r2SCAN predicts that HfPdGe (space group F$\bar{4}$3m, no. 216) has a bulk modulus of 149 GPa.

r²SCAN+U+rVV10 gives MgCo$_2$Al$_6$O$_{12}$ (space group I4$_1$/amd, no. 141) a bulk modulus of 211 GPa.

r²SCAN+rVV10 gives BaCu$_2$O$_2$ (space group I4$_1$/amd, no. 141) a bulk modulus of 80 GPa.

r²SCAN+U predicts that Ca$_2$Co$_3$O$_8$ (space group R$\bar{3}$m, no. 166) has a bulk modulus of 145 GPa.